r²SCAN+rVV10//rev-vdW-DF2 run on the reaction C2H6* → 2 CH3* on Al/Ni-terminated NiAl(110) (remark: not checked against measurements) finished: reaction energy (each species adsorbed separately) = 0.72 eV